ωB97X-D3(BJ) run on the product complex of the gas-phase reaction CH3CH2OH + Si(O)(OSiH3)3 → CH2CH2OH + Si(OH)(OSiH3)3, doublet; second reactant: a molecular model of a non-bridging oxygen, which is an Si-O radical; surface modeled: silica finished: C–H distance (bond broken in the reaction) = 3.50 Å, Mayer bond order of the C–H bond broken in the reaction = 0.00, d(O–H) for the bond formed by the reaction = 0.98 Å, MBO of the O–H bond that forms in the reaction = 0.90
r²SCAN+rVV10 run on tetragonal P42/nmc phase of ZrO2 with La (6.25% of cation sites) and Ga (6.25% of cation sites), charge-balanced by vacancies on 3.12% of the O sublattice, fully relaxed, single Zr28La2Ga2O62 SQS finished: cell volume per cation = 34.12 Å^3
r²SCAN run on iridium (Fm-3m), freestanding 2.22-nm-thick (111)-oriented thin film, 10-layer slab at 300 K, current in the [10-1] direction (remark: not checked against measurements) finished: ballistic conductance per unit width for a Fermi level shift of -0.2 eV = 50.2 G₀/nm, ballistic conductance per unit width for a Fermi level shift of -0.1 eV = 50.0 G₀/nm, ballistic conductance per unit width for a Fermi level shift of +0.1 eV = 51.0 G₀/nm, ballistic conductance per unit width for a Fermi level shift of +0.2 eV = 48.6 G₀/nm
r²SCAN ΔSCF on HSE06 geometries run on HfO2/SiO2 on Si(001) (model 2), O atom (bonded to 1 Si at 1.60 Å and 1 Hf at 1.96 Å with an angle of 146°; 0.7 Å into the amorphous HfO2 from the SiO2/HfO2 interface nearest the channel's lower face) in a stack (remark: atoms' shifts narrowly missed their lab check; one small model of the interface; includes this model's interface dipole) finished: ΔE_B(O 1s) relative to the average inside the amorphous SiO2 on the upper channel face = -1.90 eV
ωB97M-V//ωB97X-D3(BJ) run on reaction GaH(OH)2(g) + e⁻ → GaH(OH)⁺(g) + OH⁻(g) + e⁻ (remark: not checked against measurements) finished: thermodynamic energy threshold E_thr at 0 K = 9.97 eV
r²SCAN+rVV10 run on amorphous SiO2 surface bearing 4.1 OH groups per nm², reaction Mo(CO)6 → Mo(CO)5* + CO at a full inhibitor layer of HCOOH (bound by HCOOH + OH* → CHO2* + H2O; 4.1 per nm²), supercell area of 1.45 nm² (remark: not checked against measurements; one patch of a glass that a learned potential made; the slab has a lower form) finished: reaction energy from the separated reactants to the adsorbed products = 0.61 eV
HSE06 on r²SCAN geometries run on glassy In2O3, In atom (bonded to 5 O; to 6 O without the defect; 2.47 Å from the defect) at an O vacancy holding one H (charge -1; as H on metal; the missing O was bonded to 3 In; nearest metals In at 2.1 Å, In at 2.4 Å, In at 2.5 Å, In at 3.2 Å and In at 3.6 Å) (remark: such values missed their lab check, which had only other elements; a learned potential made the glass; it may ionize in a larger cell; metals trap two of the electrons, and in HSE06 such forms are almost never as stable as charge +1; includes a lasting rearrangement of the glass; the sign means little, as η is near 1) finished: ¹¹⁵In quadrupole coupling C_Q (eQV_zz/h) = -251 MHz
PBEsol on HSE06 geometries run on silicon, substitutional nitrogen atom complexed with a substitutional zinc atom, charge 0, spin 1/2, about Cs symmetry, nucleus: Si with 4 Si at 2.36 to 2.38 Å, 2.36 Å from the atom with the most spin, mean of 2 alike finished: ∫(ρ↑ − ρ↓) dV over the atom's Voronoi cell = 0.036 electrons